First-principles data

Q: What does revPBE give for neutral Nb on the vanadium site in Nb2VTiN4 (space group #164) (32-atom host supercell)?
A: The density of states within about 0.4 eV of the Fermi level is 0.507 states/eV per atom.

Task: estimate the PW91 result for ZrPtSi(001) (space group #62) (film 7.6 angstroms in thickness).
Answer: work function 3.63 eV

Task: estimate the GGA-PBE result for a Sn atom occupying an As lattice site in pyrite-type palladium diarsenide (1/16 substitution).
Answer: density of states within about 0.4 eV of the Fermi level 0.334 states/eV per atom

Task: estimate the PBE+U result for molybdenum mononitride (space group #194).
Answer: density of states within about 0.4 eV of the Fermi level 0.375 states/eV per atom

Q: What does revPBE give for hafnium silicon selenide(100) (space group #129) (film 3.6 angstroms in thickness)?
A: The ionization energy is 4.90 eV.

Q: What does HSE06 hybrid DFT give for the (001) surface of rutile TiO2 (space group P42/mnm) (7.4 Å film)?
A: The calculated smallest direct gap is 3.218 eV.
When bulk TiO2 (rutile, P42/mnm) is measured, the smallest direct gap is 3.2 eV.

Task: estimate the GGA-PBEsol result for chromium tantalate(110) (space group #109) (film 7.0 angstroms in thickness).
Answer: surface energy 1.36 J/m²

Q: What does r²SCAN+rVV10 give for a neutral vacant Mo site in molybdenite (molybdenum disulfide) (space group #194) (24-site supercell, μ_S at the S-rich limit) (remark: doubtful: it includes the strain energy of another functional's geometry)?
A: The formation energy is 3.94 eV.

Task: estimate the GGA-PBE result for the (10-10) surface of wurtzite AlN (space group P63mc) (13.5 Å film).
Answer: electron affinity 2.96 eV
When AlN (wurtzite, P63mc) is measured, the electron affinity is 1.9 eV (298 K).

Q: What does rSCAN give for Nb4Co4Sn3Pb (space group #215)?
A: The calculated band gap is 1.13 eV.

Task: estimate the HSE06 hybrid DFT result for ZrSiN2O(010) (space group #9) (film 5.7 angstroms in thickness).
Answer: electron affinity 3.34 eV

Q: What does GGA-PBE give for an In atom occupying a Ge lattice site (next to 2 Ge and 2 Si) in Ge5Si (space group #8) (+1% (001) epitaxial strain, dopant fraction 1/25) (remark: doubtful: it includes the strain energy of another functional's geometry)?
A: The substitution energy is 0.71 eV.